Simulation summary

Crystal, Space group, Case, Theory, Ionisation energy [eV]
AgCuIn2S4 (1 0 3), I-42m, "half a layer of Ag termination above S, from the bulk band edges", r2SCAN, 5.3